- SiO₂-covered Si(110), Si atom (bonded to 3 O at 1.62 to 1.64 Å and 1 Si at 2.54 Å; 1.4 Å from the defect's centre; 2.2 Å into the amorphous SiO2 from the interface) at an O vacancy (charge 0; 0.9 Å into the amorphous SiO2 from the interface) in a stack: r²SCAN ΔSCF on HSE06 geometries (remark: atoms' shifts narrowly missed their lab check; one small model of the interface; the frozen core made Si's shifts 12% too large in test molecules; includes this model's interface dipole) Si 2p core-level shift relative to the mean binding energy inside defect-free Si 2.92 eV
- atomistic model 4 of SiO₂ on the basal planes of 4H-SiC, Si atom (bonded to 4 O at 1.61 to 1.64 Å; 4.2 Å from the defect's centre; 2.5 Å into the amorphous SiO2 from the interface at the Si face (0001) of 4H-SiC) at a regular C-C bond with added F (charge +1; 0.2 Å into the 4H-SiC from the interface at the Si face (0001) of 4H-SiC) in a stack: HSE06 ΔSCF (remark: atoms' shifts narrowly missed their lab check; one small model of the interface; the passivant doesn't stay bonded at the defect; a bond of the stack has broken; the named bond stays whole, and another breaks; the frozen core made Si's shifts 12% too large in test molecules; includes this model's interface dipole) ΔBE(Si 2p) vs. the interior average of defect-free 4H-SiC 3.00 eV
- a-SiO₂/a-InGaZnO₄ stack, Si atom (bonded to 1 F at 1.57 Å and 3 O at 1.60 to 1.61 Å; bonded to the added F; 5.6 Å into the amorphous SiO2 from the other interface) at an O vacancy with added F (charge +1; 5.7 Å into the amorphous SiO2 from the interface) in a stack: r²SCAN ΔSCF on HSE06 geometries (remark: atoms' shifts narrowly missed their lab check; one small model of the interface; the frozen core made Si's shifts 12% too large in test molecules) Si 2p CLS vs. the same atom with the defect absent 0.49 eV
- SiO2 on Si3N4, Si atom (bonded to 3 N at 1.82 to 1.93 Å; 5.5 Å from the defect's centre; 2.1 Å into the amorphous Si3N4 from the interface) at a Si dangling bond (backed by three N) with Al in place of the Si (charge -3; spin moment 1 μB; 2.1 Å into the amorphous Si3N4 from the interface) in a stack: PBEsol ΔSCF on HSE06 geometries (remark: atoms' shifts narrowly missed their lab check; one small model of the interface; the mean of any spin-split line; the frozen core made Si's shifts 12% too large in test molecules) Si 2p CLS vs. mean BE inside defect-free a-Si₃N₄ -2.78 eV
- HfO₂/SiO₂ gate stack on Si₀.₇₅Ge₀.₂₅(001) biaxially strained to Si, Si atom (bonded to 1 H at 1.50 Å, 2 Si at 2.34 to 2.35 Å and 1 Ge at 2.40 Å; bonded to the added H; 1.5 Å into the Si0.75Ge0.25 from the Si0.75Ge0.25/SiO2 interface at the channel's upper face) at a Si vacancy with added 3 H (charge -1; 3.2 Å into the Si0.75Ge0.25 from the Si0.75Ge0.25/SiO2 interface at the channel's upper face) in a stack: r²SCAN ΔSCF on HSE06 geometries (remark: atoms' shifts narrowly missed their lab check; one small model of the interface; the alloy is an ordered stand-in; the frozen core made Si's shifts 12% too large in test molecules) Si 2p CLS vs. the same atom with the defect absent -0.49 eV
- amorphous SiO₂ film on a monolayer of MoS₂, Si atom (bonded to 4 O at 1.57 to 1.77 Å; 3.4 Å from the defect's centre; 4.5 Å into the amorphous SiO2 from the interface) at an O vacancy (charge +2; 2.7 Å into the amorphous SiO2 from the interface) in a stack: PBEsol ΔSCF on HSE06+D3(BJ) geometries (remark: atoms' shifts narrowly missed their lab check; one small model of the interface; atoms move off their sites; not converged with the cell's size; the frozen core made Si's shifts 12% too large in test molecules) Si 2p CLS vs. mean BE inside defect-free a-SiO₂ 1.56 eV, initial-state contribution to the Si 2p core-level shift relative to the mean line position inside defect-free amorphous SiO₂ 1.72 eV, ΔBE(Si 2p), final-state component, w.r.t. avg. BE inside defect-free a-SiO₂ -0.16 eV
- zinc-blende Si₀.₅Ge₀.₅, silicon-site gold, an ordered alloy, charge -1, atom: Si with 4 Ge at 2.35 to 2.40 Å, 4.0 Å from the defect: r²SCAN ΔSCF (remark: such values missed their lab check; the ground state's spin is unsure; one k-point can split like atoms by about 0.3 eV; the frozen core may make Si's shifts 10 to 20% too large) ΔE_B(Si 2p) relative to the perfect crystal -0.43 eV, Si 2p BE shift due to initial-state effects, relative to the perfect lattice -0.42 eV, ΔE_B(Si 2p) due to final-state effects (vs. the pristine host) -0.01 eV
- Si₃N₄/Al₀.₂₅Ga₀.₇₅N stack with interfaces on the polar Al₀.₂₅Ga₀.₇₅N faces, Si atom (bonded to 4 N at 1.74 to 1.91 Å; 4.1 Å from the defect's centre; 2.2 Å into the amorphous Si3N4 from the interface at the metal face (0001) of Al0.25Ga0.75N) at a Ga dangling bond (backed by three N) (charge +1; 1.1 Å into the Al0.25Ga0.75N from the interface at the metal face (0001) of Al0.25Ga0.75N) in a stack: r²SCAN ΔSCF on HSE06 geometries (remark: atoms' shifts narrowly missed their lab check; one small model of the interface; the frozen core made Si's shifts 12% too large in test molecules) Si 2p CLS vs. the same atom with the defect absent 0.34 eV
- a-Al₂O₃/a-SiO₂ stack, Si atom (bonded to 3 O at 1.64 Å and 1 Si at 2.50 Å; 1.3 Å from the defect's centre; 1.9 Å into the amorphous SiO2 from the interface) at an O vacancy (charge 0; 2.9 Å into the amorphous SiO2 from the interface) in a stack: PBEsol ΔSCF on HSE06 geometries (remark: atoms' shifts narrowly missed their lab check; one small model of the interface; the frozen core made Si's shifts 12% too large in test molecules) Si 2p CLS vs. mean BE inside defect-free a-SiO₂ -0.99 eV, initial-state contribution to the Si 2p core-level shift relative to the mean line position inside defect-free amorphous SiO₂ -0.34 eV, ΔBE(Si 2p), final-state component, w.r.t. avg. BE inside defect-free a-SiO₂ -0.65 eV
- (001) silicon with HfO₂ over an interlayer of SiO₂, Si atom (bonded to 3 O at 1.61 to 1.62 Å and 1 Si at 2.31 Å; bonded to the added O; 0.2 Å into the Si from the Si/SiO2 interface at the channel's upper face) at interstitial O (charge 0; 0.8 Å into the Si from the Si/SiO2 interface at the channel's upper face) in a stack: r²SCAN ΔSCF on HSE06 geometries (remark: atoms' shifts narrowly missed their lab check; one small model of the interface; the frozen core made Si's shifts 12% too large in test molecules) Si 2p CLS vs. the same atom with the defect absent 0.49 eV
- Si₄O₅N₂-covered Si(001), Si atom (bonded to 1 F at 1.58 Å, 2 O at 1.64 to 1.66 Å and 1 N at 1.76 Å; bonded to the added F; 2.5 Å into the amorphous Si4O5N2 from the interface) at an O vacancy with added 2 F (charge 0; 1.5 Å into the amorphous Si4O5N2 from the interface) in a stack: PBEsol ΔSCF on HSE06 geometries (remark: atoms' shifts narrowly missed their lab check; one small model of the interface; the frozen core made Si's shifts 12% too large in test molecules; includes this model's interface dipole) Si 2p core-level shift relative to the mean binding energy inside defect-free Si 3.99 eV, initial-state contribution to the Si 2p core-level shift relative to the mean line position inside the defect-free Si 2.06 eV, final-state contribution to the Si 2p core-level shift relative to the mean line inside defect-free Si 1.93 eV
- hafnium orthosilicate (HfSiO₄) [I4₁/amd], vacancy–silicon defect pair (V_O–Si_Hf), charge -2, atom: Si with 3 O at 1.89 to 2.02 Å, part of the defect: PBEsol ΔSCF on r²SCAN geometries (remark: such values missed their lab check; the frozen core may make Si's shifts 10 to 20% too large) ΔE_B(Si 2p) relative to the perfect crystal -1.44 eV
- 4H-SiC [P63mc], Al on Si's site next to a vacancy of C, 4H polytype, charge -1, on the C site with 4 Si at 1.88 to 1.90 Å and the Si site with 4 C at 1.88 to 1.89 Å, atom: Si with 3 C at 1.88 to 1.94 Å, 1.9 Å from the defect: HSE06 ΔSCF on r²SCAN geometries (remark: such values missed their lab check; the ground state's spin is unsure; the frozen core may make Si's shifts 10 to 20% too large) Si 2p binding energy shift with respect to the corresponding site in the pristine bulk -1.50 eV, Si 2p core-level binding energy shift relative to the average over Si sites in the perfect crystal -1.48 eV
- Si₂N₂O-covered Si(001), Si atom (bonded to 2 N at 1.74 to 1.76 Å and 2 Si at 2.29 to 2.43 Å; 1.0 Å from the defect's centre; 2.6 Å into the amorphous Si2N2O from the interface) at an N vacancy (charge -1; 3.2 Å into the amorphous Si2N2O from the interface) in a stack: r²SCAN ΔSCF on HSE06 geometries (remark: atoms' shifts narrowly missed their lab check; one small model of the interface; the frozen core made Si's shifts 12% too large in test molecules; includes this model's interface dipole) Si 2p core-level shift relative to the mean binding energy inside defect-free Si 1.18 eV
- zircon-type ZrSiO₄, zirconium-site yttrium, charge -1, atom: Si with 4 O at 1.61 to 1.63 Å, 3.0 Å from the defect: r²SCAN ΔSCF (remark: such values missed their lab check; the frozen core may make Si's shifts 10 to 20% too large) ΔE_B(Si 2p) relative to the perfect crystal -0.43 eV, Si 2p BE shift due to initial-state effects, relative to the perfect lattice -0.44 eV, ΔE_B(Si 2p) due to final-state effects (vs. the pristine host) 0.01 eV
- gallium(III) phosphide (GaP), silicon–oxygen defect pair (Si_Ga–O_P), charge 0, atom: Si with 1 O at 1.62 Å and 3 P at 2.26 to 2.37 Å, part of the defect: r²SCAN ΔSCF (remark: such values missed their lab check; one k-point can split like atoms by about 0.3 eV; the frozen core may make Si's shifts 10 to 20% too large) Si 2p core-level binding energy shift relative to substitutional Si on the Ga site in charge state +1 -0.12 eV, initial-state Si 2p binding-energy shift with respect to the Si_Ga defect with charge +1 -0.39 eV, final-state contribution to the Si 2p core-level shift relative to Si on the Ga site in charge state +1 0.27 eV